Hg incorporated on the B sublattice (site 1 of 2) in triclinic Cd2B2O5 (cadmium pyroborate) in P-1 (1/8 substitution) was studied in r2SCAN meta-GGA (remark: doubtful), where its calculated widest gap near the Fermi level equals 2.122 eV.
trigonal HfW2O8 (hafnium tungstate) in P-3m1 was studied in DD-r2SCANH, where its calculated widest gap near the Fermi level equals 6.782 eV and its calculated gap between filled and empty levels equals 6.782 eV.
Within HSE06 hybrid DFT, monoclinic ordered GeS0.375Se0.5Te0.125 in Cm is found to have a calculated widest gap near the Fermi level of 0.365 eV and a calculated gap between filled and empty levels of 0.365 eV.
monoclinic BiGa8Se7 in C2/m (dopants on nearby sites) was studied in HSE06+D3(BJ) (remark: doubtful), where its calculated widest gap near the Fermi level equals 0.570 eV.
Within HSE06 hybrid DFT, Ga incorporated on the Cd sublattice in tetragonal ordered Cd0.5Zn0.5Se0.25Te0.75 in P-4m2 (1/8 substitution) is found to have a calculated widest gap near the Fermi level of 1.220 eV and a calculated gap between filled and empty levels of 0.000 eV.
Within rev-vdW-DF2, neutral H in an interstitial position in trigonal AcLi2NaP2 in P-3m1 (54 atoms/cell) (remark: doubtful: the moment doesn't fit the electron count, so bands are partly filled on this k-mesh) is found to have a calculated widest gap near the Fermi level of 0.978 eV and a calculated gap between filled and empty levels of 0.000 eV.
monoclinic ordered Zr0.5Ti0.5SiO4 in Cm was studied in HSE06 hybrid DFT, where its calculated widest gap near the Fermi level equals 4.782 eV and its calculated gap between filled and empty levels equals 4.782 eV.
Te incorporated on the As sublattice in tetragonal B4P2AsSb in P-4m2 (1/8 substitution) was studied in HSE06 hybrid DFT, where its calculated widest gap near the Fermi level equals 1.234 eV and its calculated gap between filled and empty levels equals 0.000 eV.
Mg5PbGe6O18 in P1 (middle pair) was studied in GGA-PBEsol, where its calculated widest gap near the Fermi level equals 1.885 eV and its calculated gap between filled and empty levels equals 1.885 eV.
As measured, undoped ZnS (phase not stated) has a band gap of 3.68 eV (300 K). Co incorporated on the Zn sublattice (site 2 of 5) in monoclinic ZnS (zinc sulphide) in Cm (1/15 substitution) was studied in optB86b-vdW+SOC, where its calculated widest gap near the Fermi level equals 0.945 eV and its calculated gap between filled and empty levels equals 0.945 eV.
As measured, undoped AgGaTe2 (chalcopyrite, I-42d) has a band gap of 1.32 eV (300 K). Au incorporated on the Ag sublattice in tetragonal AgGaTe2 (silver gallium telluride) in I-42d (1/8 substitution) was studied in HSE06 hybrid DFT, where its calculated widest gap near the Fermi level equals 1.040 eV and its calculated gap between filled and empty levels equals 1.040 eV.
Neutral H in an interstitial position in double perovskite UMgBa2O6 (40 atoms/cell) was studied in HSE06 hybrid DFT, where its calculated widest gap near the Fermi level equals 1.797 eV, its calculated gap between filled and empty levels equals 1.427 eV, its net spin moment of the cell equals 1 μB and its largest spin moment on one atom equals 0.818 μB.